First-principles data

PdRb2SSe (Cm) by LAK (remark: doubtful: it includes the strain energy of another functional's geometry) -> formation energy -1.08 eV per atom
AlAsInSb (R3m), (11-20) face, 10.8 Å thin film by HISS (remark: doubtful: it includes the strain energy of another functional's geometry) -> γ_surf 0.55 J m-2
Hf2SSe5Ta (Cm), atomically thin sheet, 1-layer slab by HSE12s (remark: doubtful) -> electron work function 5.02 eV
AsGaPt5 (P4/mmm), neutral Pt antisite on the As site (Pt_As), 28-atom simulation cell, with respect to the elemental phases by HSE06 (remark: doubtful: it includes the strain energy of another functional's geometry) -> E_form 2.78 eV
Ga2Te5 (I4/m), Ca substituting for Te (3-fold site), 1 in 20 by HSE06 -> unit-cell parameter a 8.264 Å, lattice parameter c 6.875 Å, average distance from the impurity site to the 2 nearest atoms 3.165 Å, relative change in mean atomic volume 2.841 %
AgCu2PS4 (Pmn2_1), I-on-S substitution (I_S) (site 2 of 3), 1 in every 16 substituted by mTASK -> total spin magnetic moment of the cell 0.995 μ_B, largest atomic spin magnetic moment 0.250 μ_B
MgLaAgIn (F-43m), (110) surface, 5.1 Å film by optB86b-vdW -> electron work function 3.46 eV
GaIn3SeTe3 (P1) by PBEsol -> near-Fermi-level density of states (DOS, window half-width ≈ 0.4 eV) 0.407 states/eV per atom
Au2Mg4Pd (R-3m), (0001) face, 7.3 Å thin film by HSEsol (remark: doubtful) -> electron work function 3.48 eV
Ga2Mg3N8Si3 (P-4), neutral Mg antisite on the Ga site (Mg_Ga) (site 2 of 2), calculated in a cell of 32 atoms by HSE06 -> theoretical largest E_g near the Fermi energy 3.994 eV, theoretical energy of the lowest unoccupied state relative to the highest occupied state 0.000 eV, total spin magnetic moment of the cell 1 μ_B, largest atomic spin magnetic moment 0.171 μ_B
Cu4Ge4Ta5 (P-1), Zr-on-Ta substitution (Zr_Ta) (11-fold site), 1 in every 10 substituted by PET-MAD-S 1.6 (machine-learned potential) -> substitutional energy -1.08 eV
AsCuNaRb (Ama2) by PBEsol -> average electron effective mass 0.26 m_0
Rb2K2CdBi2 (R-3m), Tl substituting for Cd, 1 in 4 by N12 (remark: doubtful: it includes the strain energy of another functional's geometry) -> substitutional energy 0.73 eV
B4MnY (Pbam) by BEEF-vdW -> near-Fermi-level density of states (DOS, window half-width ≈ 0.4 eV) 0.299 states/eV per atom, spin polarisation near the Fermi level 3.43 %, largest atomic spin magnetic moment 0.993 μ_B
La2LuO6Sc (P3m1), (11-20) face, 5.6 Å thin film by sX-LDA -> E_vac − E_VBM 5.00 eV
N2PbS2 (P2_12_12_1) by HSE06 -> theoretical largest E_g near the Fermi energy 1.764 eV, theoretical energy of the lowest unoccupied state relative to the highest occupied state 1.764 eV